Calculated properties

KRuF6 (R-3, #148) / DFT-PBEsol / directionally averaged hole effective mass (harmonic mean) 5.526 mₑ / largest single-site spin moment (m_max) 2.085 μB / median optical transition energy E_med 7.634 eV
CaHfO3 (R-3, #148) / DFT (LDA) (remark: doubtful) / directionally averaged hole effective mass (harmonic mean) 1.991 mₑ
Zn2SO4 (P2/c, #13) / LDA+U / directionally averaged hole effective mass (harmonic mean) 0.629 mₑ
MgSb4O8 (P-1, #2), at the lattice parameters of MgBi4O8 / DFT-PBEsol / directionally averaged hole effective mass (harmonic mean) 1.597 mₑ / median optical transition energy E_med 4.801 eV
PtS2Cl6 (P-1, #2), external pressure of 2 GPa / HSE06+D3(BJ) (remark: doubtful) / directionally averaged hole effective mass (harmonic mean) 2.232 mₑ
Rb2CuRhF6 (Fm-3m, #225) / DFT-r2SCAN (remark: doubtful) / directionally averaged hole effective mass (harmonic mean) 0.970 mₑ
Li6PO5F (F-43m) / DFT-PBEsol (remark: doubtful) / directionally averaged hole effective mass (harmonic mean) 3.808 mₑ
vacancy-ordered double perovskite Rb2PtCl6 (Fm-3m, #225), -0.5% (001) biaxial strain / MS-PBEl (remark: doubtful) / directionally averaged hole effective mass (harmonic mean) 2.781 mₑ
15R-ZnS (R3m) / DFT-r2SCAN / directionally averaged hole effective mass (harmonic mean) 0.439 mₑ; vs expt.: ZnS (phase not stated): hole mass 0.59 m_e
Cu2GeSSe2 (Cmc2_1, #36) / AM05 (remark: doubtful: the gap is so narrow that the bands may be inverted) / directionally averaged hole effective mass (harmonic mean) 0.820 mₑ
1T-Sc2CCl2 / LDA+U (remark: doubtful) / directionally averaged hole effective mass (harmonic mean) 0.873 mₑ
In3AlP3As (P3m1, #156) / DFT-PBEsol / directionally averaged hole effective mass (harmonic mean) 0.156 mₑ